{"compound": "Li2CsSb", "space_group": "No. 194", "method": "r²SCAN", "net magnetic moment μ [μB/atom]": 0.0}
{"compound": "Ga4Pt3LiK", "space_group": "No. 123", "system": "(001) surface", "method": "GGA-PBE", "γ_surf [J m-2]": 0.5}
{"compound": "PtSrGe3", "space_group": "No. 107", "system": "(100) surface", "method": "r2SCAN+rVV10", "γ_surf [J m-2]": 1.0}
{"compound": "Cu5Pd2", "space_group": "No. 191", "method": "GGA-PBE", "formation energy from the elements [eV/atom]": 0.0}
{"compound": "C2H4/MgO(001) (Ca site, ε = −1%)", "method": "PBE-D3", "separation between adsorbate and surface site [Å]": 3.06, "vacuum level shift [eV]": -0.31}
{"compound": "ZrCoSn", "space_group": "Pnma", "method": "r²SCAN", "D_calc [g cm⁻³]": 8.03, "cohesive energy per atom [eV/atom]": 4.97}
{"compound": "Cd6PdCs2", "space_group": "No. 12", "method": "r2SCAN+rVV10", "formation energy from the elements [eV/atom]": -0.1}
{"compound": "CsLa3Sb2Te2", "space_group": "P63/mmc", "system": "(0001) surface", "method": "r2SCAN+rVV10", "ionization potential (IP) [eV]": 1.4}
{"compound": "zinc-blende GaSb", "space_group": "F-43m", "method": "r2SCAN+rVV10", "mean atomic volume [Å³/atom]": 28}
{"compound": "Ir2BaB2H", "space_group": "No. 107", "method": "r²SCAN", "mean atomic volume [Å³/atom]": 15}
{"compound": "Bi2Pb5Tl2Te10", "space_group": "No. 166", "system": "(0001) surface", "method": "r²SCAN", "γ_surf [J m-2]": 0.0}
{"compound": "defect chalcopyrite Al2CdTe4", "space_group": "No. 82", "method": "HSE06+D3", "net magnetic moment μ [μB/atom]": 0.0}